{"compound": "Na8Cd", "space_group": "I4/mmm", "system": "(310) surface", "method": "r²SCAN+rVV10", "surface energy σ [J/m²]": 0.31}
{"compound": "CoFe₄SiB₂(111) slab", "space_group": "I4/mcm", "method": "r²SCAN", "surface energy σ [J/m²]": 2.36}
{"compound": "calcium stannate (CaSnO₃)", "space_group": "Pnma", "system": "(121) facet", "method": "r²SCAN", "surface energy σ [J/m²]": 1.45}
{"compound": "V₃GaO₉(101̄) slab", "space_group": "C2/c", "method": "r²SCAN", "surface energy σ [J/m²]": 0.53}
{"compound": "BiCaO₃(110) slab", "space_group": "P2₁/c", "method": "r²SCAN+rVV10", "surface energy σ [J/m²]": 1.02}
{"compound": "double perovskite barium holmium niobate(311) slab", "method": "r²SCAN", "surface energy σ [J/m²]": 1.33}
{"compound": "δ-tungsten carbide(303̄1) slab", "method": "r²SCAN", "surface energy σ [J/m²]": 4.00, "measured": "WC (P-6m2): mean surface energy = 2.8 J/m²"}
{"compound": "InY₃S₆(110) slab", "space_group": "Cmc2₁", "method": "r²SCAN", "surface energy σ [J/m²]": 0.55}
{"compound": "strontium tellurate (SrTeO₄)", "space_group": "Pbcn", "system": "(101) facet", "method": "r²SCAN", "surface energy σ [J/m²]": 0.69}
{"compound": "Fe13Pt3", "space_group": "Amm2", "system": "(031) surface", "method": "r²SCAN", "surface energy σ [J/m²]": 2.39}
{"compound": "strontium cerate (SrCeO₃)", "space_group": "Pnma", "system": "(121) facet", "method": "PBEsol", "surface energy σ [J/m²]": 0.87}
{"compound": "Cd₆Mg₅(101) slab", "space_group": "Cmmm", "method": "r²SCAN", "surface energy σ [J/m²]": 0.60}
{"compound": "RuGe₂(201̄) slab", "space_group": "C2/m", "method": "r²SCAN", "surface energy σ [J/m²]": 1.10}
{"compound": "In₃Zr₂Sc₃(112̄0) slab", "space_group": "P6₃/mcm", "method": "r²SCAN", "surface energy σ [J/m²]": 1.40}
{"compound": "CuHo₅S₄(001) slab", "space_group": "I4/m", "method": "r²SCAN", "surface energy σ [J/m²]": 0.86}
{"compound": "Pd₃Mg₂Sb(101̄0) slab", "space_group": "P3̄m1", "method": "r²SCAN", "surface energy σ [J/m²]": 1.04}
{"compound": "A15 Nb₃Si(110) slab", "method": "r²SCAN", "surface energy σ [J/m²]": 2.18}
{"compound": "HfZrO4", "space_group": "P21/c", "system": "(010) surface", "method": "r²SCAN+rVV10", "surface energy σ [J/m²]": 1.63}
{"compound": "Ga₃ZrY(101) slab", "space_group": "Cmcm", "method": "r²SCAN", "surface energy σ [J/m²]": 1.40}
{"compound": "Mg3SbN", "space_group": "Pm-3m", "system": "(100) surface", "method": "r²SCAN", "surface energy σ [J/m²]": 1.03}
{"compound": "K₃SbO₄(010) slab", "space_group": "P2/c", "method": "r²SCAN", "surface energy σ [J/m²]": 0.36}
{"compound": "corundum-type vanadium sesquioxide(101̄4) slab", "method": "r²SCAN", "surface energy σ [J/m²]": 1.57}
{"compound": "potassium niobate (KNbO₃)", "space_group": "Pm3̄m", "system": "(110) facet", "method": "r²SCAN", "surface energy σ [J/m²]": 1.08}
{"compound": "Bi₂SnLa₄(103) slab", "space_group": "I4̄2d", "method": "PBEsol", "surface energy σ [J/m²]": 0.89}